DFT results

Formula; Symmetry; Case; Functional; Remark; Result; observed
WMo2ReS8; Pmm2; -; GFN1-xTB (tight binding); doubtful: the average over energy may be far from the value at the Fermi level itself, and can even change the other way; density of states within about 0.4 eV of the Fermi level 0.233 states/eV per atom; -
zincblende VN; -; -; DFT-PBE; "not the ground state; doubtful"; energy of formation -0.9 eV/atom; VN (Fm-3m): formation enthalpy -217.1 kJ/mol (298.15 K)
BaPbOS; R3m; uniaxial strain ∥ [0001]: +1%; DFT-PBE; -; mean electron mass 0.29 m_e; -
3R-MoSSe; R3m; -; optB88-vdW; -; lowest optical phonon at the zone centre (negative if imaginary) 199.2 cm⁻¹; -
La2Sc2FeRh; Pnma; -; DFT-PBE; -; net moment 0.0 μB/atom; -
LaThW2B8; Amm2; biaxially strained by -0.75% in the (001) plane; SevenNet-0 (machine-learned potential); -; volume 11 Å³/atom; -
ordered In0.5Ga0.5N; P3m1; under 9 GPa pressure; DFT-PBEsol; -; change in volume -5.087 %; -
In2ScGaO6; P-6m2; -; DFT-PBEsol; -; energy of formation -2.2 eV/atom; -
CuAlAs2P2; C2; -; DFT-PBEsol; -; mean electron mass 0.26 m_e; -
ordered YSc0.5Al0.5N2; Pmm2; -; PET-OMat-S (machine-learned potential); -; volume 15 Å³/atom; -
Nb3ZrCN3; Pm; biaxially strained by +1.2% in the (001) plane; DFT-PBEsol; -; "density of states within about 0.2 eV of the Fermi level 0.408 states/eV per atom; energy relative to the unstrained cell 6.080 meV/atom; mean in-plane stress, positive in tension 7.479 GPa"; -
Ni2Ge; P63/mmc; -; DFT-PBE; -; density of states within about 0.2 eV of the Fermi level 0.634 states/eV per atom; -
Ta2WCN2; Pm; -; MACE-MPA-0 (machine-learned potential); doubtful: it relaxed to a cell whose proportions differ from the given one's by over 8%; volume 11 Å³/atom; -
Na2SnHfO4; Cm; -; vdW-DF-cx; -; volume 16 Å³/atom; -
Mg2Mn2N; P4/mmm; uniaxial strain ∥ [100]: +1.5%; DFT-PBE; not the ground state; net moment 0.9 μB/atom; -
ordered W0.5Mo0.5Se1.5Te0.5; P3m1; biaxially strained by -1.2% in the (0001) plane; r2SCAN+D3(BJ); -; "hole mass (harmonic mean over directions) 1.412 m_e; energy relative to the unstrained cell 4.390 meV/atom; mean in-plane stress, positive in tension -2.666 GPa"; -